Calculations on a single In adatom at a B step (with a triangular microfacet) of Ru(0001) with transition-state theory on RPBE with PBEsol's prefactor (remark: the same calculation in r2SCAN+rVV10 missed its lab check on barriers) yield a rate constant k(25 °C) per path for descent of the step by hopping of 5.6e+06 s⁻¹, a rate constant k(100 °C) per path for descent of the step by hopping of 6.5e+07 s⁻¹, a rate constant k(250 °C) per path for descent of the step by hopping of 1.1e+09 s⁻¹ and a rate constant k(400 °C) per path for descent of the step by hopping of 5e+09 s⁻¹.
Calculations on Mo/Ag(111) (single adatom, B step, triangular microfacet) with transition-state theory on RPBE with r2SCAN+rVV10's prefactor (remark: the same calculation in r2SCAN+rVV10 missed its lab check on barriers; the adatom is metastable, as it's lower once it enters or rearranges the surface) yield a rate constant k(25 °C) per path for descent of the step by hopping of 560000 s⁻¹, a rate constant k(100 °C) per path for descent of the step by hopping of 1.1e+07 s⁻¹, a rate constant k(250 °C) per path for descent of the step by hopping of 3.1e+08 s⁻¹ and a rate constant k(400 °C) per path for descent of the step by hopping of 2e+09 s⁻¹.
With transition-state theory on r2SCAN+rVV10, we obtain for a single chromium adatom at an A-type step, with its square microfacet, on Au(111) (remark: this method missed its lab check on barriers) a rate constant k(25 °C) per path for descent of the step by hopping of 820000 s⁻¹, a rate constant k(100 °C) per path for descent of the step by hopping of 1.6e+07 s⁻¹, a rate constant k(250 °C) per path for descent of the step by hopping of 4.9e+08 s⁻¹ and a rate constant k(400 °C) per path for descent of the step by hopping of 3.2e+09 s⁻¹.
Calculations on a single zinc adatom at an A-type step, with its square microfacet, on Ir(111) with transition-state theory on RPBE with r2SCAN+rVV10's prefactor (remark: the same calculation in r2SCAN+rVV10 missed its lab check on barriers; only a scale, as the barrier is under 3 kT) yield a rate constant k(25 °C) per path for descent of the step by hopping of 9.3e+11 s⁻¹, a rate constant k(100 °C) per path for descent of the step by hopping of 1.1e+12 s⁻¹, a rate constant k(250 °C) per path for descent of the step by hopping of 1.3e+12 s⁻¹ and a rate constant k(400 °C) per path for descent of the step by hopping of 1.4e+12 s⁻¹.
With transition-state theory on PBEsol with r2SCAN+rVV10's prefactor, we obtain for a single gold adatom at an A-type step, with its square microfacet, on Os(0001) (remark: the same calculation in r2SCAN+rVV10 missed its lab check on barriers; only a scale, as the barrier is under 3 kT) a rate constant k(400 °C) per path for descent of the step by hopping of 9.9e+10 s⁻¹.
With transition-state theory on r2SCAN+rVV10, we obtain for a single Pt adatom at a densely packed step edge of W(110) (remark: this method missed its lab check on barriers; a lower route may have been missed; the slab's magnetism may be an artefact) a rate constant k(25 °C) per path for descent of the step by hopping of 13 s⁻¹, a rate constant k(100 °C) per path for descent of the step by hopping of 1800 s⁻¹, a rate constant k(250 °C) per path for descent of the step by hopping of 530000 s⁻¹ and a rate constant k(400 °C) per path for descent of the step by hopping of 1.2e+07 s⁻¹.
With transition-state theory on RPBE with PBEsol's prefactor, we obtain for a single W adatom at a densely packed step edge of Nb(110) (remark: the same calculation in r2SCAN+rVV10 missed its lab check on barriers; the adatom is metastable, as it's lower once it enters or rearranges the surface; the slab's magnetism may be an artefact) a rate constant k(25 °C) per path for descent of the step by hopping of 8.5e-20 s⁻¹, a rate constant k(100 °C) per path for descent of the step by hopping of 1.7e-13 s⁻¹, a rate constant k(250 °C) per path for descent of the step by hopping of 2.4e-06 s⁻¹ and a rate constant k(400 °C) per path for descent of the step by hopping of 0.023 s⁻¹.